First-principles data

| compound | space group | case | theory | remark | result | observed |
|---|---|---|---|---|---|---|
| PtCrSe4 | No. 164 | Sb substitutional on Se (next to 3 Cr), 1 in 16 | vdW-DF2 | doubtful: it includes the strain energy of another functional's geometry | substitution energy E_sub 1.21 eV | - |
| Zn4BeMgSe6 | No. 156 | In substitutional on Zn (site 1 of 4), 1 in 12 | GGA-PBEsol | - | substitution energy E_sub 1.50 eV | - |
| Cd2AsBr | No. 156 | - | MACE-MPA-0 (machine-learned potential) | - | lowest optical-branch frequency at the BZ center (negative for an imaginary mode) 39.59 cm-1 | - |
| AgLiF4 (001) surface | No. 14 | 4.0 Å film | rev-vdW-DF2 | - | E_vac − E_CBM 7.04 eV | - |
| ordered In0.75Ga0.25Se | No. 156 | neutral In antisite on the Ga site (site 2 of 2), 48-atom cell | PBE+D3(BJ) | - | mean radial shift ⟨Δr⟩ of the defect's first neighbours (negative if inward) 0.145 angstrom; largest displacement magnitude among host-lattice atoms 0.146 angstrom | - |
| HfZr3O8 | I-42m | neutral Zr interstitial, 24-atom cell, from the pure elements | LAK | doubtful: it includes the strain energy of another functional's geometry | defect formation energy 4.82 eV | - |
| WTa2 | No. 123 | neutral vacancy on the Ta sublattice (next to 8 W), 24-atom cell | r²SCAN | - | electronic density of states near the Fermi level (within about 0.4 eV) 0.981 states/eV per atom | - |
| wurtzite InAs (10-10) surface | - | 14.9 Å film | GGA-PBE | doubtful: it includes the strain energy of another functional's geometry | surface energy σ 0.39 J/m² | InAs (F-43m): surface energy 0.43 J/m² (single crystal, (110) face, indentation) |
| SnEuN2 | No. 156 | - | PET-OMat-S (machine-learned potential) | - | enthalpy of formation -0.36 eV per atom | - |
| PtCs2C2 | No. 164 | - | GGA-PBEsol | doubtful | average electronic part of the relative permittivity 6.955 | - |
| ZnBeSe2 | No. 160 | neutral H at an interstitial site, 28-atom cell | GGA-PBE | - | computed maximum gap around the Fermi energy 1.561 eV; computed occupied-unoccupied gap 0.608 eV | - |
| CdSnO3 | - | (0001) film, about 15 Å thick (on the ordered crystal's own axes), with Mg for the outermost Cd | WC | - | E_vac − E_CBM 4.54 eV | - |
| fluorite-type SrF2 (111) surface | - | 6.8 Å film | GGA-PBE | - | E_vac − E_CBM 1.43 eV | - |
| zinc-blende GaAs | F-43m | (110) surface, 22.4 Å film | GGA-PBEsol | doubtful: it includes the strain energy of another functional's geometry | surface energy σ 0.69 J/m² | surface energy 0.87 J/m² ((110) face, fracture energy, fracture experiments) |
| TaC | No. 186 | neutral interstitial C, 36-atom cell, Ta-rich | GGA-PBEsol | - | defect formation energy 1.58 eV | - |
| 3R-InCuO2 (11-20) surface | - | 10.1 Å film | HSE06+D3(BJ) | - | E_vac − E_CBM 3.88 eV | - |
| δ′-NbN | P63/mmc | (10-10) surface, 10.3 Å film | GGA-PBE | - | surface energy σ 2.24 J/m² | - |
| rutile-type WO2 | - | N substitutional on O, 6.25% N | GGA-PBE | - | electronic density of states near the Fermi level (within about 0.4 eV) 0.321 states/eV per atom | - |
| Ga2PSb | Pm | - | MACE-MPA-0 (machine-learned potential) | - | cell volume per atom 25.0 A^3/atom | - |
| Sb2Te3 | No. 62 | 2D form, 1 layer | MACE-MPA-0+D3(BJ) (machine-learned potential) | - | cleavage energy Ecl 0.51 J/m² | - |
| ordered In0.5Al0.5N | No. 156 | neutral Al antisite on the In site, 36-atom cell | HSE06@PBE | - | computed maximum gap around the Fermi energy 2.106 eV; computed occupied-unoccupied gap 2.106 eV | In0.5Al0.5N (alloy, wurtzite, P63mc): optical gap 2.56 eV (film, sputtered on sapphire, degenerate n-type 10^20-10^21 cm-3, Burstein-Moss shifted) |
| GeSi7 | Pm | - | GGA-PBE | - | computed maximum gap around the Fermi energy 0.525 eV; computed occupied-unoccupied gap 0.525 eV | - |
| TiMo7 | Cmmm | - | GGA-PBEsol | - | electronic density of states near the Fermi level (within about 0.4 eV) 0.550 states/eV per atom | - |
| AlBN2 (010) surface | No. 8 | 6.7 Å film | GGA-PBEsol | - | computed Eg 2.08 eV | - |